amorphous BeO₀.₆₁N₀.₂₆ in contact with InSb | r²SCAN with hybrid band edges (remark: a learned potential made the glass; this method failed its lab check) | electron barrier 4.282 eV | hole barrier 2.287 eV
Ta(Cu) alloy at 800 K | r²SCAN | free energy of segregation to grain boundaries -1.208 eV | segregation energy at the deepest site -1.135 eV | volume added per dissolved atom -5.663 Å³
Ho (101̄1) with an YSi (001) overlayer | r²SCAN+rVV10 | work of separation 2.07 J/m² | shortest distance across 2.81 Å | contact potential -0.07 eV
film of crystalline IrNi on amorphous HfO₂, with 4.5 O/nm² at the interface | r²SCAN (remark: a learned potential made the glass) | work function of the parted electrode 6.060 eV | unrelaxed work of separation 1.887 J/m²